compound	symmetry	system	functional	remark	result
ordered In0.4Ga0.6As0.2Sb0.8	R3m, #160	-	MS-PBEl	-	calculated band gap 0.0 eV
Ti3MoCo2Si2Ge	Amm2, #38	-	HSE12	doubtful: it includes the strain energy of another functional's geometry	energy relative to the Pm order 51.10 meV/atom
NbMo3SSe7	P3m1, #156	(0001)-plane biaxial strain: +1.6%, cell clamped out of plane	r2SCAN+rVV10	-	mean distance to the nearest neighbour 2.539 Å; shortest distance from Nb to its first shell of neighbours 2.583 Å; longest distance from Nb to its first shell of neighbours 2.584 Å
CoCuIn intermetallic	I4mm, #107	-	HISS	-	bulk modulus 136 GPa
FrCu3S2	P-3m1	-	PET-MAD-S 1.6+D3(BJ) (machine-learned potential)	doubtful: it relaxed to a cell whose proportions differ from the given one's by over 8%	volume 27 Å³ per atom
Ta8Mo	I4/mmm	-	EAM (force field)	-	lowest optical phonon at the zone centre (negative if imaginary) 66.69 cm⁻¹
HfTi2Cr2N5 (hafnium titanium chromium nitride)	R3m, #160	(10-10)-plane biaxial strain: -3.6%, cell clamped out of plane	SevenNet-0 (machine-learned potential)	-	energy relative to the unstrained cell 34.03 meV/atom; mean in-plane stress, positive in tension -17.47 GPa
BaSnCuSe3 (barium tin copper selenide)	P2_1/m, #11	+2% biaxial strain parallel to (010)	MACE-MPA-0 (machine-learned potential)	-	energy relative to the unstrained cell 3.500 meV/atom; mean in-plane stress, positive in tension 0.923 GPa
Cu7Sn3 intermetallic	C2/m, #12	-	r²SCAN	-	energy of formation 0.1 eV per atom
Mo2NiCuAl6	Amm2	-	r²SCAN	-	calculated band gap 0.0 eV
Sr2HfTiO6	I4/m	-	HSE	-	lattice constant a 5.619 Å; lattice constant c 8.037 Å; density 6.512 g/cm³; mean distance to the nearest neighbour 2.102 Å; shortest distance from Sr to its first shell of neighbours 2.629 Å; longest distance from Sr to its first shell of neighbours 3.038 Å
WTe2 (tungsten ditelluride)	P-6m2, #187	-1.5% biaxial strain parallel to (0001)	r2SCAN+rVV10	-	volume 26 Å³ per atom
Ni3Li3Ga2	Pmmm	-	GGA-PBEsol	-	volume 12 Å³ per atom
WZnSi2 (tungsten zinc silicide)	I-4m2, #119	constrained to the WZnAl2 lattice	r²SCAN	-	density of states within about 0.2 eV of the Fermi level 0.574 states/eV per atom; mean Fermi velocity 4.511 10⁵ m/s
Cd2Zn5Te7 (cadmium zinc telluride)	R3m, #160	-	PET-OMAD-S (machine-learned potential)	-	energy of formation -0.4 eV per atom
MnSn3O8 (manganese tin oxide)	R-3m, #166	-	rev-vdW-DF2	-	net moment 0.2 μB per atom